Calculated properties

With DFT (r2SCAN), we obtain for GdZrTc4 (P-3m1) a ΔE_f of -0.2 eV per atom.
Measurements on CrF3 (R-3c) find a formation enthalpy of -1159 kJ/mol (hexagonal, 298 K). With DFT (r2SCAN), we obtain for CrF3 (R-3c, no. 167) a ΔE_f of -3.1 eV per atom.
With DFT (r2SCAN), we obtain for CaCu3Co4O12 (Im-3, no. 204) a ΔE_f of -1.3 eV per atom.
Calculations on Sr2La2O5 (Cmcm, no. 63) with DFT (r2SCAN) yield a ΔE_f of -3.3 eV per atom.
Calculations on NaLiTa2O6 (R3) with DFT (r2SCAN) yield a ΔE_f of -2.9 eV per atom.
Calculations on SrS·2H2O (P4mm, no. 99) with DFT (r2SCAN) yield a ΔE_f of -1.4 eV per atom.
Calculations on Sc3V2F15 (Pmm2, no. 25) with r²SCAN+U yield a ΔE_f of -3.8 eV per atom.
Calculations on Er2Co3Al9 (Cmcm, no. 63) with DFT (r2SCAN) yield a ΔE_f of -0.5 eV per atom.